Relaxed structures from a DFT study of As on Ga's site at the Ga core of the Lomer edge dislocation in GaAs (F-43m)

They can include metastable forms and reference structures, such as a clean host or a free molecule. Learned potentials proposed many of the starting structures, and made any amorphous part.

The defect in the dipole's cell (As281Ga279), relaxed in r2SCAN:
560
Lattice="19.9079 -20.1493 -2.0116 19.9108 20.1493 1.9971 0 0 16.0337" pbc="T T T"
Ga 19.95 -17.999 -0.009
As 22.047 -16.564 -0.012
As 18.086 -16.492 -0.007
Ga 24.442 -12.289 -0.011
Ga 20.458 -12.244 -0.007
Ga 16.555 -12.148 -0.006
Ga 12.636 -11.994 -0.005
As 26.514 -10.894 -0.012
As 18.539 -10.756 -0.007
As 22.467 -10.809 -0.008
As 10.615 -10.688 -0.002
As 14.64 -10.685 -0.003
Ga 8.576 -6.695 -0.026
Ga 12.655 -6.695 -0.028
Ga 16.533 -6.578 -0.004
Ga 20.391 -6.478 -0.008
Ga 24.4 -6.467 -0.01
Ga 28.489 -6.392 -0.011
Ga 32.563 -6.393 -0.012
As 10.615 -5.39 0.021
As 6.7 -5.227 0.014
As 14.53 -5.228 0.011
As 18.37 -5.036 -0.005
As 22.332 -5.025 -0.009
As 26.372 -4.978 -0.008
As 34.678 -4.977 -0.015
As 30.526 -4.875 -0.011
Ga 9.402 -1.223 0.039
Ga 11.831 -1.224 0.039
Ga 5.542 -0.816 0.007
Ga 15.691 -0.817 0.004
Ga 1.534 -0.737 0.001
Ga 19.698 -0.737 -0.007
Ga 23.737 -0.697 -0.006
Ga 37.315 -0.695 -0.017
Ga 27.795 -0.628 -0.011
Ga 33.255 -0.628 -0.012
As 19.549 -19.397 1.995
Ga 18.308 -15.085 1.998
Ga 22.264 -15.141 1.993
As 20.342 -13.662 1.997
As 24.353 -13.745 1.991
As 16.478 -13.52 1.998
Ga 18.546 -9.365 1.997
Ga 22.475 -9.365 1.997
Ga 26.511 -9.405 1.993
Ga 10.615 -9.344 1.996
Ga 14.631 -9.329 1.991
As 8.618 -8.007 1.996
As 12.613 -8.007 1.995
As 16.587 -7.937 2.002
As 20.482 -7.901 1.997
As 24.478 -7.929 1.995
As 28.509 -7.89 1.993
Ga 10.616 -3.98 2.042
Ga 6.818 -3.857 2.018
Ga 14.414 -3.859 2.015
Ga 18.183 -3.624 2.001
Ga 22.147 -3.594 1.996
Ga 26.239 -3.518 1.997
Ga 34.811 -3.517 1.989
Ga 30.526 -3.373 1.993
As 8.772 -2.508 2.015
As 12.461 -2.509 2.015
As 5.104 -2.208 2.006
As 16.128 -2.209 2.003
As 20.06 -2.141 1.997
As 24.069 -2.116 1.998
As 36.982 -2.115 1.988
As 28.224 -2.012 1.993
As 32.826 -2.013 1.992
Ga 8.2 1.912 2.006
Ga 13.033 1.911 2.004
Ga 4.058 2.104 2.005
Ga 17.175 2.103 1.998
Ga 21.191 2.149 1.999
Ga 25.105 2.214 1.994
Ga 35.945 2.212 1.992
Ga 28.787 2.67 1.996
Ga 32.259 2.667 1.989
As 10.617 3.106 1.999
As 6.251 3.46 1.996
As 14.981 3.46 1.993
As 19.094 3.585 1.999
As 23.053 3.659 1.995
As 26.764 3.93 1.996
As 34.283 3.926 1.99
As 30.524 4.268 1.993
Ga 8.605 7.719 2.001
Ga 12.629 7.72 2.001
Ga 16.7 7.859 2
Ga 20.682 7.907 1.996
Ga 24.584 8.003 1.998
Ga 28.504 8.156 1.994
As 10.617 9.238 2
As 14.628 9.255 2.001
As 18.673 9.341 1.997
As 22.601 9.395 1.998
As 26.5 9.465 1.997
Ga 24.609 13.573 1.998
Ga 16.743 13.683 1.999
Ga 20.751 13.672 1.997
As 18.81 15.125 1.998
As 22.772 15.114 1.997
Ga 19.947 -17.997 4
As 22.045 -16.562 3.998
As 18.084 -16.49 4.003
Ga 24.443 -12.293 3.998
Ga 20.457 -12.244 4.001
Ga 16.548 -12.139 3.998
Ga 12.633 -11.984 4.002
As 26.514 -10.896 3.996
As 18.538 -10.755 4.001
As 22.468 -10.811 4
As 10.615 -10.675 4.004
As 14.634 -10.672 3.998
Ga 8.619 -6.672 4.009
Ga 12.611 -6.672 4.007
Ga 16.518 -6.564 4.004
Ga 20.389 -6.476 4.001
Ga 24.4 -6.467 3.999
Ga 28.489 -6.392 3.998
Ga 32.563 -6.393 3.997
As 10.615 -5.376 4.002
As 6.715 -5.225 4.011
As 14.516 -5.227 4.008
As 18.37 -5.037 4.003
As 22.333 -5.026 3.999
As 26.373 -4.978 4.001
As 34.677 -4.977 3.993
As 30.526 -4.875 3.997
Ga 9.398 -1.219 4.02
Ga 11.834 -1.22 4.02
Ga 5.542 -0.813 4.011
Ga 15.69 -0.813 4.008
Ga 1.53 -0.735 4.01
Ga 19.702 -0.736 4.002
Ga 23.74 -0.696 4.003
Ga 37.312 -0.695 3.992
Ga 27.797 -0.628 3.997
Ga 33.253 -0.628 3.997
As 7.745 0.534 4.008
As 13.487 0.533 4.007
As 3.673 0.703 4.009
As 17.559 0.703 4.001
As 21.593 0.752 4.004
As 25.613 0.841 3.999
As 35.439 0.839 3.996
As 29.278 1.336 4.001
As 31.768 1.333 3.995
Ga 10.617 4.639 4.007
Ga 6.413 4.909 4.004
Ga 14.82 4.908 4
Ga 18.878 5.007 4.003
Ga 22.831 5.066 4
Ga 26.673 5.299 4
Ga 34.375 5.296 3.994
Ga 30.525 5.565 3.997
As 8.586 6.21 4.004
As 12.648 6.21 4.003
As 16.788 6.403 4.002
As 20.798 6.489 4
As 24.66 6.632 4.002
As 28.515 6.831 4
As 32.535 6.83 3.998
Ga 10.617 10.745 4.005
Ga 14.632 10.745 4.006
Ga 18.667 10.785 4.002
Ga 22.595 10.786 4.002
Ga 26.51 10.822 3.991
As 16.664 12.222 4.003
As 20.659 12.249 4.001
As 24.555 12.214 4.003
As 12.634 12.259 4.005
Ga 22.96 16.526 4.003
Ga 18.995 16.557 4.003
As 21.083 18.009 4.002
As 19.549 -19.398 6.003
Ga 18.304 -15.079 6.006
Ga 22.263 -15.141 6.003
As 20.341 -13.661 6.006
As 24.352 -13.745 6.004
As 16.473 -13.511 6.005
Ga 18.545 -9.361 6.005
Ga 22.475 -9.365 6.004
Ga 26.511 -9.405 6
Ga 10.615 -9.334 6.008
Ga 14.635 -9.333 6.007
As 8.605 -8.018 6.009
As 12.625 -8.018 6.007
As 16.586 -7.935 6.006
As 20.483 -7.901 6.004
As 24.479 -7.929 6.003
As 28.509 -7.89 6.001
Ga 10.616 -4.021 6.008
Ga 6.829 -3.854 6.01
Ga 14.403 -3.855 6.007
Ga 18.18 -3.622 6.006
Ga 22.147 -3.594 6.003
Ga 26.24 -3.519 6.005
Ga 34.811 -3.518 5.998
Ga 30.526 -3.373 6.001
As 8.787 -2.516 6.008
As 12.445 -2.518 6.008
As 5.108 -2.21 6.01
As 16.124 -2.211 6.007
As 20.06 -2.142 6.004
As 24.07 -2.117 6.007
As 36.981 -2.115 5.996
As 28.224 -2.012 6.001
As 32.825 -2.013 6.001
Ga 8.19 1.924 6.01
Ga 13.043 1.923 6.008
Ga 4.055 2.106 6.012
Ga 17.178 2.106 6.005
Ga 21.194 2.151 6.008
Ga 25.107 2.215 6.003
Ga 35.943 2.213 6
Ga 28.788 2.671 6.005
Ga 32.259 2.669 5.999
As 10.617 3.107 6.009
As 6.245 3.469 6.01
As 14.988 3.469 6.007
As 19.097 3.586 6.008
As 23.055 3.661 6.005
As 26.765 3.932 6.005
As 34.282 3.928 6
As 30.524 4.27 6.002
Ga 8.605 7.717 6.009
Ga 12.63 7.717 6.008
Ga 16.699 7.856 6.008
Ga 20.684 7.907 6.005
Ga 24.592 8.012 6.002
Ga 28.508 8.165 6.001
As 10.617 9.236 6.008
As 14.628 9.253 6.01
As 18.673 9.339 6.005
As 22.602 9.396 6.006
As 26.507 9.479 5.998
Ga 24.624 13.586 6.006
Ga 16.742 13.683 6.007
Ga 20.753 13.674 6.006
As 18.809 15.124 6.007
As 22.772 15.113 6.005
Ga 19.949 -17.998 8.006
As 22.047 -16.564 8.007
As 18.085 -16.49 8.009
Ga 24.441 -12.289 8.006
Ga 20.456 -12.242 8.01
Ga 16.547 -12.139 8.012
Ga 12.632 -11.984 8.013
As 26.513 -10.894 8.005
As 18.537 -10.754 8.008
As 22.466 -10.809 8.009
As 10.615 -10.675 8.012
As 14.633 -10.671 8.015
Ga 8.619 -6.672 8.01
Ga 12.611 -6.672 8.008
Ga 16.518 -6.564 8.008
Ga 20.39 -6.477 8.008
Ga 24.4 -6.467 8.007
Ga 28.489 -6.393 8.006
Ga 32.563 -6.393 8.005
As 10.615 -5.376 8.015
As 6.715 -5.225 8.008
As 14.516 -5.227 8.006
As 18.37 -5.037 8.009
As 22.333 -5.026 8.007
As 26.373 -4.978 8.009
As 34.677 -4.978 8.001
As 30.526 -4.875 8.005
Ga 9.399 -1.219 7.997
Ga 11.834 -1.22 7.997
Ga 5.542 -0.813 8.009
Ga 15.69 -0.814 8.006
Ga 1.531 -0.736 8.015
Ga 19.702 -0.736 8.008
Ga 23.74 -0.696 8.01
Ga 37.312 -0.695 8
Ga 27.797 -0.628 8.006
Ga 33.252 -0.628 8.005
As 7.745 0.534 8.01
As 13.487 0.533 8.009
As 3.673 0.703 8.016
As 17.559 0.702 8.009
As 21.592 0.751 8.011
As 25.613 0.84 8.007
As 35.439 0.839 8.004
As 29.278 1.335 8.008
As 31.768 1.332 8.002
Ga 10.617 4.639 8.011
Ga 6.412 4.909 8.017
Ga 14.821 4.909 8.014
Ga 18.879 5.008 8.013
Ga 22.835 5.072 8.008
Ga 26.675 5.303 8.009
Ga 34.374 5.3 8.003
Ga 30.525 5.569 8.005
As 8.586 6.21 8.014
As 12.648 6.21 8.013
As 16.789 6.403 8.015
As 20.799 6.49 8.009
As 24.665 6.641 8.009
As 28.516 6.836 8.006
As 32.535 6.835 8.005
Ga 10.617 10.745 8.012
Ga 14.632 10.745 8.013
Ga 18.666 10.785 8.009
Ga 22.596 10.79 8.009
Ga 26.506 10.816 8.007
As 16.663 12.221 8.011
As 20.658 12.249 8.009
As 24.555 12.216 8.008
As 12.633 12.259 8.013
Ga 22.963 16.528 8.008
Ga 18.995 16.557 8.011
As 21.083 18.008 8.01
As 19.552 -19.398 10.011
Ga 18.308 -15.084 10.013
Ga 22.264 -15.14 10.01
As 20.342 -13.661 10.013
As 24.351 -13.743 10.01
As 16.478 -13.52 10.012
Ga 18.546 -9.365 10.012
Ga 22.474 -9.364 10.013
Ga 26.511 -9.404 10.009
Ga 10.615 -9.344 10.02
Ga 14.631 -9.328 10.022
As 8.618 -8.007 10.022
As 12.613 -8.007 10.02
As 16.587 -7.936 10.011
As 20.481 -7.9 10.013
As 24.478 -7.928 10.012
As 28.509 -7.889 10.01
Ga 10.615 -3.98 9.975
Ga 6.819 -3.857 10.002
Ga 14.414 -3.859 9.999
Ga 18.183 -3.624 10.011
Ga 22.147 -3.594 10.011
Ga 26.239 -3.518 10.013
Ga 34.811 -3.518 10.006
Ga 30.526 -3.373 10.01
As 8.772 -2.508 10.001
As 12.46 -2.51 10.001
As 5.104 -2.208 10.014
As 16.128 -2.209 10.011
As 20.06 -2.141 10.012
As 24.069 -2.116 10.015
As 36.982 -2.115 10.004
As 28.224 -2.012 10.01
As 32.826 -2.013 10.009
Ga 8.2 1.912 10.013
Ga 13.033 1.912 10.012
Ga 4.058 2.104 10.019
Ga 17.175 2.104 10.012
Ga 21.192 2.15 10.015
Ga 25.106 2.215 10.01
Ga 35.944 2.213 10.008
Ga 28.787 2.671 10.012
Ga 32.259 2.669 10.006
As 10.616 3.106 10.018
As 6.251 3.461 10.024
As 14.981 3.46 10.021
As 19.094 3.585 10.017
As 23.054 3.66 10.011
As 26.765 3.932 10.011
As 34.283 3.928 10.006
As 30.524 4.27 10.008
Ga 8.605 7.72 10.016
Ga 12.629 7.72 10.016
Ga 16.701 7.86 10.017
Ga 20.684 7.908 10.013
Ga 24.592 8.013 10.016
Ga 28.508 8.166 10.012
As 10.617 9.238 10.017
As 14.629 9.255 10.018
As 18.674 9.341 10.014
As 22.603 9.397 10.013
As 26.507 9.479 10.016
Ga 24.624 13.586 10.01
Ga 16.742 13.683 10.015
Ga 20.753 13.673 10.013
As 18.809 15.124 10.015
As 22.772 15.113 10.011
Ga 19.95 -17.998 12.015
As 22.047 -16.563 12.014
As 18.086 -16.491 12.018
Ga 24.442 -12.289 12.014
Ga 20.458 -12.244 12.018
Ga 16.555 -12.148 12.016
Ga 12.636 -11.994 12.02
As 26.514 -10.894 12.013
As 18.539 -10.756 12.016
As 22.467 -10.809 12.017
As 10.615 -10.688 12.018
As 14.64 -10.685 12.016
Ga 8.575 -6.695 12.045
Ga 12.655 -6.695 12.043
Ga 16.533 -6.578 12.016
Ga 20.391 -6.478 12.018
Ga 24.4 -6.467 12.016
Ga 28.488 -6.392 12.014
Ga 32.563 -6.393 12.014
As 10.615 -5.391 11.995
As 6.7 -5.227 12.006
As 14.53 -5.228 12.003
As 18.37 -5.036 12.017
As 22.332 -5.025 12.016
As 26.372 -4.978 12.018
As 34.678 -4.977 12.01
As 30.526 -4.875 12.014
Ga 9.402 -1.224 11.978
Ga 11.831 -1.224 11.977
Ga 5.541 -0.816 12.013
Ga 15.691 -0.817 12.01
Ga 1.534 -0.736 12.023
Ga 19.699 -0.737 12.015
Ga 23.738 -0.696 12.019
Ga 37.315 -0.695 12.008
Ga 27.795 -0.628 12.014
Ga 33.255 -0.628 12.013
As 7.748 0.528 12.036
As 13.485 0.527 12.034
As 3.676 0.702 12.026
As 17.556 0.702 12.019
As 21.589 0.751 12.02
As 25.61 0.84 12.015
As 35.442 0.839 12.012
As 29.278 1.335 12.016
As 31.769 1.332 12.01
Ga 10.617 4.644 12.017
Ga 6.412 4.914 12.022
Ga 14.822 4.914 12.018
Ga 18.877 5.008 12.02
Ga 22.831 5.066 12.015
Ga 26.673 5.299 12.016
Ga 34.375 5.296 12.01
Ga 30.525 5.565 12.013
As 8.586 6.213 12.021
As 12.648 6.213 12.02
As 16.79 6.406 12.021
As 20.798 6.489 12.017
As 24.66 6.632 12.016
As 28.515 6.831 12.013
As 32.535 6.83 12.011
Ga 10.617 10.746 12.021
Ga 14.632 10.745 12.022
Ga 18.667 10.787 12.018
Ga 22.595 10.786 12.017
Ga 26.51 10.822 12.023
As 16.664 12.222 12.019
As 24.555 12.214 12.012
As 12.634 12.259 12.021
As 20.66 12.25 12.018
Ga 22.96 16.526 12.013
Ga 18.995 16.556 12.019
As 21.083 18.009 12.017
As 19.553 -19.398 14.019
Ga 18.309 -15.085 14.023
Ga 22.264 -15.141 14.019
As 20.342 -13.661 14.022
As 24.351 -13.743 14.018
As 16.478 -13.52 14.022
Ga 10.615 -9.361 14.025
Ga 14.653 -9.353 14.023
Ga 18.551 -9.367 14.022
Ga 22.477 -9.365 14.021
Ga 26.511 -9.404 14.018
As 8.601 -8.046 14.026
As 12.63 -8.046 14.024
As 16.591 -7.939 14.023
As 20.484 -7.902 14.022
As 24.479 -7.929 14.02
As 28.509 -7.889 14.018
As 10.616 -4.045 14.025
Ga 6.807 -3.916 14.026
Ga 14.426 -3.917 14.024
Ga 18.16 -3.63 14.023
Ga 22.135 -3.594 14.02
Ga 26.235 -3.518 14.022
Ga 34.816 -3.518 14.015
Ga 30.526 -3.372 14.018
As 8.778 -2.516 14.025
As 12.455 -2.517 14.025
As 5.146 -2.205 14.027
As 16.086 -2.206 14.024
As 20.038 -2.142 14.021
As 24.059 -2.117 14.023
As 36.992 -2.115 14.013
As 28.22 -2.012 14.018
As 32.83 -2.013 14.018
Ga 8.2 1.933 14.026
Ga 13.033 1.932 14.024
Ga 4.058 2.106 14.029
Ga 17.175 2.106 14.022
Ga 21.191 2.15 14.024
Ga 25.105 2.214 14.019
Ga 35.945 2.212 14.016
Ga 28.787 2.67 14.021
Ga 32.259 2.667 14.015
As 10.616 3.116 14.025
As 6.248 3.469 14.027
As 14.985 3.469 14.024
As 19.094 3.586 14.025
As 23.053 3.659 14.02
As 26.765 3.93 14.02
As 34.283 3.926 14.014
As 30.524 4.268 14.017
Ga 8.605 7.72 14.026
Ga 12.629 7.72 14.025
Ga 16.699 7.86 14.025
Ga 20.682 7.907 14.021
Ga 24.584 8.003 14.02
Ga 28.504 8.156 14.019
As 10.617 9.239 14.025
As 14.628 9.255 14.026
As 18.673 9.341 14.022
As 22.601 9.395 14.021
As 26.5 9.465 14.017
Ga 24.609 13.573 14.018
Ga 16.743 13.683 14.024
Ga 20.751 13.672 14.023
As 18.811 15.125 14.023
As 22.772 15.114 14.019
As 7.747 0.528 16.017
As 13.485 0.527 16.015
As 3.677 0.702 16.032
As 17.556 0.702 16.025
As 21.589 0.75 16.028
As 25.61 0.84 16.023
As 35.442 0.839 16.021
As 29.278 1.334 16.025
As 31.769 1.332 16.019
Ga 10.617 4.644 16.034
Ga 6.412 4.914 16.032
Ga 14.822 4.914 16.029
Ga 18.877 5.008 16.029
Ga 22.831 5.066 16.025
Ga 26.672 5.297 16.025
Ga 34.377 5.294 16.019
Ga 30.525 5.563 16.022
As 8.586 6.213 16.031
As 12.648 6.213 16.03
As 16.79 6.406 16.029
As 20.798 6.489 16.025
As 24.66 6.632 16.026
As 28.514 6.828 16.023
As 32.536 6.827 16.021
Ga 10.617 10.746 16.03
Ga 14.631 10.745 16.031
Ga 18.665 10.785 16.026
Ga 22.59 10.784 16.026
Ga 26.488 10.797 16.024
As 16.663 12.222 16.028
As 20.657 12.249 16.026
As 24.551 12.212 16.025
As 12.633 12.259 16.03
Ga 22.983 16.52 16.025
Ga 19.007 16.556 16.028
As 21.104 18.008 16.026
